First-principles data

[HSE06] cubic CaGa2Mg(110) slab in Fm-3m, No. 225, film thickness 7.3 Å: calculated band-gap energy = 0.00 eV
[HSE12] NaTiS2 (sodium titanium disulfide), thin film exposing the (11-20) face, slab thickness of about 10 Å: calculated band-gap energy = 0.00 eV
[HISS] CrNi2 in I4/mmm, (001) surface, 16.0 Å film: calculated band-gap energy = 0.00 eV
[HSE06] Fe3Ga2, thin film exposing the (10-11) face, slab thickness of about 8 Å: calculated band-gap energy = 0.00 eV